Simulation summary

At the r2SCAN level, HfNbMo (Amm2) shows a mean Bader charge (Hf) of 1.24 e, a mean Bader charge (Nb) of -0.27 e and a mean Bader charge (Mo) of -0.97 e.
At the r2SCAN+rVV10 level, Ba₂CdO₂I₂ (C2/m) shows an electron mass (at 16° from the normal to the ab plane) of 0.34 m_e, an electron mass (along b) of 0.40 m_e and an electron mass (at 16° from a) of 0.59 m_e.